DFT results

L12 Pt3Pb(111) surface by r2SCAN+rVV10 -> surface energy 1.40 J/m2
AlB2-type zirconium boride by GGA-PBE -> ρ_calc 6.07 g cm⁻³, energy relative to competing phases -353 meV per atom, energy of cohesion 7.25 eV/atom, DOS at EF 0.10 per eV per atom [lab value: density = 6.09 g/cm³ (hexagonal, from X-rays), cohesive energy = 7.11 eV per atom (hexagonal, atomization energy from thermochemical data at 298 K)]